DFT results

* CHCHCCHC adsorbed on Co(0001): rev-vdW-DF2 adsorbate net charge from Bader charge analysis -1.28 e, ΔΦ_ads at an area of 0.85 nm² per adsorbate -0.55 eV, ω_max of the adsorbate (harmonic) 2984 cm-1
* Cu(111) with adsorbed CH3C(N)NC(CH2)CO: rev-vdW-DF2 adsorbate net charge from Bader charge analysis -1.18 e, ΔΦ_ads at an area of 0.9 nm² per adsorbate -0.23 eV, ω_max of the adsorbate (harmonic) 3102 cm-1
* CH3N(CH)CH adsorbed on Ni(111): rev-vdW-DF2 adsorbate net charge from Bader charge analysis -0.46 e, ΔΦ_ads at an area of 0.85 nm² per adsorbate -1.26 eV, ω_max of the adsorbate (harmonic) 3050 cm-1
* Mo(PF3)4* on Si-terminated t-MoSi2(112): rev-vdW-DF2 (remark: the surface itself rearranges) adsorbate net charge from Bader charge analysis -0.23 e, ΔΦ_ads at an area of 1.65 nm² per adsorbate 0.56 eV, ω_max of the adsorbate (harmonic) 857 cm-1
* CO2/β-Si3N4(0001) with 6.0 NH2 and 6.0 NH per nm², coverage 0.67 per nm², intact: r2SCAN+rVV10 Q_Bader(adsorbate), net -0.03 e, vacuum level shift ΔE_vac due to adsorption 0.09 eV
* CH2NH2 adsorbed on Si-terminated PtSi(011) (axes b < a < c): rev-vdW-DF2 adsorbate net charge from Bader charge analysis -0.59 e, ΔΦ_ads at an area of 1.58 nm² per adsorbate -0.85 eV, ω_max of the adsorbate (harmonic) 3381 cm-1
* AlHMe2 adsorbed on bare Ir(111), coverage 0.98 per nm², intact: r2SCAN+rVV10 (remark: at best metastable, as a reacted form is lower in r2SCAN+rVV10) Q_Bader(adsorbate), net 0.14 e, work function change upon adsorption -0.69 eV
* Ti(NH2)I3 on N/Ti-terminated TiN(100): rev-vdW-DF2 adsorbate net charge from Bader charge analysis -0.67 e, ΔΦ_ads at an area of 1.07 nm² per adsorbate 1.01 eV, ω_max of the adsorbate (harmonic) 3437 cm-1
* SiBrCl2 adsorbed on the Si-terminated Mo3Si(110) surface: rev-vdW-DF2 adsorbate net charge from Bader charge analysis -0.43 e, ΔΦ_ads at an area of 1.35 nm² per adsorbate 0.51 eV, ω_max of the adsorbate (harmonic) 483 cm-1
* AlMe3 adsorbed on aminated monoclinic HfO2(001), with 3.8 bridging NH2 and 3.8 bridging OH per nm², coverage 0.95 per nm², intact: r2SCAN+rVV10 (remark: the surface is metastable, as it has a lower form) Q_Bader(adsorbate), net 0.04 e, vacuum level shift ΔE_vac due to adsorption 0.89 eV
* cyclo[C(CH2CH3)(SiH)CHCHCHCH] on Ru/Si-terminated CsCl-type RuSi(110): rev-vdW-DF2 adsorbate net charge from Bader charge analysis 0.02 e, ΔΦ_ads at an area of 0.97 nm² per adsorbate -0.93 eV, ω_max of the adsorbate (harmonic) 3099 cm-1
* NH2N adsorbed on Mo(111): rev-vdW-DF2 adsorbate net charge from Bader charge analysis -0.95 e, ΔΦ_ads at an area of 1.2 nm² per adsorbate -0.42 eV, ω_max of the adsorbate (harmonic) 3349 cm-1